Task: estimate the HSE06 result for ZrO2:(Si,Ce) in the polar Pca2₁ phase, on 3.12% and 3.12% of cation sites respectively (stress-free, one quasi-random Zr30SiCeO64 cell, single domain, axis 1 the long one and 3 along the polarization as counted from fluorite) (remark: not checked against measurements).
Answer: 33 component of the piezoelectric stress tensor e -1.62 C m⁻², 31 component of the piezoelectric stress tensor e -2.21 C m⁻², 32 component of the piezoelectric stress tensor e -1.88 C m⁻², 15 component of the piezoelectric stress tensor e -0.44 C m⁻² and 24 component of the piezoelectric stress tensor e 0.84 C m⁻²

Q: What does PBEsol give for wurtzite ZnS with Mg on 50% of the cation sites (stress-free, one quasi-random Zn24Mg24S48 cell, single domain) (remark: not checked against measurements)?
A: The 33 component of the piezoelectric stress tensor e is 0.44 C m⁻², the 31 component of the piezoelectric stress tensor e is -0.22 C m⁻², the 15 component of the piezoelectric stress tensor e is -0.17 C m⁻² and the effective e31 of a clamped film is -0.41 C m⁻².

Q: What does r2SCAN+rVV10 give for wz-ZnO with Ce and compensating vacancies on 2.08% and 2.08% of the cation lattice sites, respectively (stress-free, one quasi-random Zn46CeO48 cell, single domain) (remark: not checked against measurements)?
A: The 33 component of the piezoelectric stress tensor e is 1.41 C m⁻², the 31 component of the piezoelectric stress tensor e is -0.50 C m⁻², the 15 component of the piezoelectric stress tensor e is -0.36 C m⁻² and the effective e31 of a clamped film is -1.19 C m⁻².

Task: estimate the PBEsol result for Si-substituted Pca2₁ Hf0.25Zr0.75O2, 6.25% of cation sites (stress-free, one quasi-random Zr23Hf7Si2O64 cell, single domain, axis 1 the long one and 3 along the polarization as counted from fluorite) (remark: not checked against measurements; a more distorted form of the stress-free polar phase is lower).
Answer: 33 component of the piezoelectric stress tensor e -1.97 C m⁻², 31 component of the piezoelectric stress tensor e -2.07 C m⁻², 32 component of the piezoelectric stress tensor e -1.81 C m⁻², 15 component of the piezoelectric stress tensor e -0.44 C m⁻² and 24 component of the piezoelectric stress tensor e 1.05 C m⁻²

Task: estimate the HSE06 result for HfO2:(La,W) in the polar Pca2₁ phase, on 6.25% and 3.12% of cation sites respectively (stress-free, one quasi-random Hf29La2WO64 cell, single domain, axis 1 the long one and 3 along the polarization as counted from fluorite) (remark: not checked against measurements).
Answer: 33 component of the piezoelectric stress tensor e -1.61 C m⁻², 31 component of the piezoelectric stress tensor e -2.71 C m⁻², 32 component of the piezoelectric stress tensor e -1.67 C m⁻², 15 component of the piezoelectric stress tensor e -0.42 C m⁻² and 24 component of the piezoelectric stress tensor e 0.43 C m⁻²

Q: What does r²SCAN give for Hf0.5Zr0.5O2:(Y,W) in the polar Pca2₁ phase, on 6.25% and 3.12% of cation sites respectively (stress-free, one quasi-random Zr15Hf14Y2WO64 cell, single domain, axis 1 the long one and 3 along the polarization as counted from fluorite) (remark: not checked against measurements)?
A: The 33 component of the piezoelectric stress tensor e is -1.47 C m⁻², the 31 component of the piezoelectric stress tensor e is -2.19 C m⁻², the 32 component of the piezoelectric stress tensor e is -1.75 C m⁻², the 15 component of the piezoelectric stress tensor e is -0.33 C m⁻² and the 24 component of the piezoelectric stress tensor e is 0.66 C m⁻².